Calculated properties

- 6-atom palladium nucleus on clean TiN(111) (Ti-terminated), best structure from the search, no reaction with the substrate: r2SCAN+rVV10 (remark: this method missed its lab check; a larger cell may hold a lower, longer shape; the program warned about an electronic state; the slab's magnetism may be an artefact) binding energy per atom relative to isolated adatoms (positive = bound) 0.24 eV, ΔE for detaching one adatom to infinite separation on the surface 0.48 eV
- W_n (n = 5) on a fluorinated α-Al2O3(0001) slab with 15.3 bridging F per nm², best structure from the search, no reaction with the substrate: PBEsol (remark: the same calculation in r2SCAN+rVV10 missed its lab check; rests on an intact structure that is metastable against reacting with the surface) binding energy per atom relative to isolated adatoms (positive = bound) 4.88 eV, ΔE for detaching one adatom to infinite separation on the surface 7.01 eV, ΔE per atom relative to bulk metal 4.26 eV, average binding energy per atom of the supported cluster, free-atom reference (positive = bound) 4.89 eV, fragmentation energy, N → 3 + 2 atoms, both fragments adsorbed 7.76 eV
- Ru2 cluster adsorbed on clean InP(110), lowest-energy motif found, surface reactions not excluded: rev-vdW-DF2 (remark: the same calculation in r2SCAN+rVV10 missed its lab check; an atom lies within the surface; may include a change of the surface itself; it reacts with the surface, and a lower structure may well be missing) binding energy per atom relative to isolated adatoms (positive = bound) 0.89 eV
- Rh2 cluster on Cu(111), best structure from the search, no reaction with the substrate: RPBE (remark: the same calculation in r2SCAN+rVV10 missed its lab check) binding energy per atom relative to isolated adatoms (positive = bound) 0.45 eV, ΔE for detaching one adatom to infinite separation on the surface 0.91 eV, ΔE per atom relative to bulk metal 1.55 eV, average binding energy per atom of the supported cluster, free-atom reference (positive = bound) 3.43 eV